First-principles data

Within DFT-PBEsol, In2Ga3AsSb4 (Imm2) is found to have a lowest zone-centre optic mode frequency (negative when imaginary) of 35.29 1/cm.

NbW8 (I4/mmm) was studied in DFT-PBEsol, where its lowest zone-centre optic mode frequency (negative when imaginary) equals 124.5 1/cm.

CaMg6Zn6 (P6/mmm) was studied in DFT-PBEsol, where its lowest zone-centre optic mode frequency (negative when imaginary) equals 54.04 1/cm.

Within MACE-MPA-0 (machine-learned potential), PtNiZn3 (C2/c) is found to have a lowest zone-centre optic mode frequency (negative when imaginary) of 59.53 1/cm.

Ta2Pt (I4/mcm) was studied in DFT-PBEsol, where its lowest zone-centre optic mode frequency (negative when imaginary) equals 74.78 1/cm.

Within PET-OMAD-S (machine-learned potential), Nb3W2Mo3 (P-1) is found to have a lowest zone-centre optic mode frequency (negative when imaginary) of 93.23 1/cm.

Within Stillinger-Weber (force field), Cd4ZnSe2Te3 (Imm2) is found to have a lowest zone-centre optic mode frequency (negative when imaginary) of 42.14 1/cm.

Within DFT-PBEsol, MoPt3Cu2 (P4/mmm) is found to have a lowest zone-centre optic mode frequency (negative when imaginary) of 65.92 1/cm.

Within PET-MAD-S 1.6 (machine-learned potential), TiNbMo4Ru2 (R-3m) is found to have a lowest zone-centre optic mode frequency (negative when imaginary) of 118.7 1/cm.

Within DFT-PBEsol, BaGeOsO6 (P312) is found to have a lowest zone-centre optic mode frequency (negative when imaginary) of 79.10 1/cm.

Within rVV10, Pd5SnSe2 (I4/mmm) is found to have a lowest zone-centre optic mode frequency (negative when imaginary) of 60.07 1/cm.

Li3BrI2 (Imm2) was studied in PET-MAD-S 1.6 (machine-learned potential), where its lowest zone-centre optic mode frequency (negative when imaginary) equals 41.02 1/cm.

Rh2Co4Pt (R3m) was studied in PET-OMat-S (machine-learned potential), where its lowest zone-centre optic mode frequency (negative when imaginary) equals 51.31 1/cm.

Sc3GeTe2 (C2/c) was studied in DFT-PBEsol, where its lowest zone-centre optic mode frequency (negative when imaginary) equals 67.25 1/cm.

Within DFT-PBEsol, V3W3Ge2 (R32) is found to have a lowest zone-centre optic mode frequency (negative when imaginary) of 129.0 1/cm.

Within SevenNet-0 (machine-learned potential), InAl2P2Sb (P3m1) is found to have a lowest zone-centre optic mode frequency (negative when imaginary) of 51.43 1/cm.

Ta3WMo (C2/m) was studied in SevenNet-0 (machine-learned potential), where its lowest zone-centre optic mode frequency (negative when imaginary) equals 69.43 1/cm.

Sc4IrCoNi2 (R-3m) was studied in DFT-PBEsol, where its lowest zone-centre optic mode frequency (negative when imaginary) equals 103.0 1/cm.

Within DFT-PBEsol, MgY4In3 (I4/mmm) is found to have a lowest zone-centre optic mode frequency (negative when imaginary) of 75.07 1/cm.

Within DFT-PBEsol, Cd3Zn2SeTe4 (I-4m2) is found to have a lowest zone-centre optic mode frequency (negative when imaginary) of 28.94 1/cm.

Within MACE-MPA-0 (machine-learned potential), Nb4VC5 (C2/m) is found to have a lowest zone-centre optic mode frequency (negative when imaginary) of 123.9 1/cm.

Fe2CoNi2 (R-3m) was studied in PET-OMat-S (machine-learned potential), where its lowest zone-centre optic mode frequency (negative when imaginary) equals 76.75 1/cm.

Within PET-OMAD-S (machine-learned potential), Al2WO6 (P-31m) is found to have a lowest zone-centre optic mode frequency (negative when imaginary) of 256.5 1/cm.

V2IrC (R3m) was studied in DFT-PBEsol, where its lowest zone-centre optic mode frequency (negative when imaginary) equals 114.8 1/cm.

Sr2MgZnBi4 (I-4m2) was studied in DFT-PBEsol, where its lowest zone-centre optic mode frequency (negative when imaginary) equals 27.82 1/cm.

Within DFT (r2SCAN), Cs3VO2S2 (Imm2) (remark: doubtful: it relaxed to a cell whose proportions differ from the given one's by over 8%) is found to have a lowest zone-centre optic mode frequency (negative when imaginary) of -64.15 1/cm.

Within DFT-PBEsol, BaIr4In6 (I-42m) is found to have a lowest zone-centre optic mode frequency (negative when imaginary) of 41.87 1/cm.

BaMn2C2 (I4/mmm) was studied in SevenNet-0 (machine-learned potential), where its lowest zone-centre optic mode frequency (negative when imaginary) equals 61.80 1/cm.

Hf2Ga5 (P4/mbm) was studied in MACE-MPA-0 (machine-learned potential), where its lowest zone-centre optic mode frequency (negative when imaginary) equals 36.70 1/cm.

Within PET-OMat-S (machine-learned potential), Ti6C5 (C2/m) is found to have a lowest zone-centre optic mode frequency (negative when imaginary) of 259.9 1/cm.

Within DFT-PBEsol, BaCu2P2 (P4/nmm) is found to have a lowest zone-centre optic mode frequency (negative when imaginary) of 77.46 1/cm.

Within DFT-PBEsol, La2Pd3Zn6 (P-62m) is found to have a lowest zone-centre optic mode frequency (negative when imaginary) of 65.12 1/cm.